## w-aluminum nitride, As substituting for N, charge +1, spin 1/2, about C3v symmetry, nucleus: Al with 4 N at 1.90 to 1.91 Å, 3.13 Å from the atom with the most spin
DD-PBE0 on HSE06 geometries results
remark: the isotropic part lacks core polarization
isotropic ²⁷Al hyperfine coupling a: 4.71 MHz
axial ²⁷Al hyperfine coupling b (A∥ = a + 2b): 0.21 MHz

## α-aluminum oxide, vacancy-Si pair (V_Al–Si_Al), charge +1, spin 3/2, about C3 symmetry, nucleus: Al with 6 O at 1.85 to 1.96 Å, 4.0 Å from the atom with the most spin, mean of 3 alike
HSE results
remark: the ground state is unsure; the isotropic part lacks core polarization
isotropic ²⁷Al hyperfine coupling a: 1.45 MHz
axial ²⁷Al hyperfine coupling b (A∥ = a + 2b): 0.67 MHz

## quartz (silica) [P3_221, trigonal], H-Al pair (H_i–Al_Si), charge -1, spin 1/2, about C1 symmetry, nucleus: Al with 4 O at 1.72 to 1.73 Å, part of the defect, 2.44 Å from the atom with the most spin
PBEsol on HSE06 geometries results
remark: this charge is never the stable one; the isotropic part lacks core polarization
isotropic ²⁷Al hyperfine coupling a: -6.09 MHz
axial ²⁷Al hyperfine coupling b (A∥ = a + 2b): 0.90 MHz

## bixbyite indium(III) oxide, Al substituting for In, charge +1, spin 1/2, on the In site with 6 O at a mean 2.19 Å, about C2 symmetry, nucleus: Al with 6 O at 1.93 to 2.00 Å, part of the defect, 1.93 Å from the atom with the most spin
HSE results
remark: the isotropic part lacks core polarization
isotropic ²⁷Al hyperfine coupling a: -30.8 MHz
axial ²⁷Al hyperfine coupling b (A∥ = a + 2b): -0.53 MHz

## diamond cubic silicon, Fe-Al pair (Fe_i–Al_Si), charge 0, spin 3/2, about Cs symmetry, nucleus: Al with 4 Si at 2.38 to 2.49 Å and 1 Fe at 2.46 Å, part of the defect, 2.46 Å from the atom with the most spin
HSE results
remark: the isotropic part lacks core polarization
isotropic ²⁷Al hyperfine coupling a: -3.70 MHz
axial ²⁷Al hyperfine coupling b (A∥ = a + 2b): -0.66 MHz